First-principles data

An isolated sheet of BiSbSTe₂ was studied in DFT-LDA (remark: doubtful), where its ionization potential equals 6.29 eV.